Computed values

trigonal ordered TaS₀.₅Se₁.₅ in P3m1, trigonal, I at the Se position (ISe) (site 3 of 3), 1 in 12 by PBE+D3(BJ) → density of states within about 0.4 eV of the Fermi energy 0.544 states/eV per atom
TiTaC2 in R-3m, (11-20) surface, 6.2 Å film by GGA-PBEsol → surface energy γ 3.91 J/m2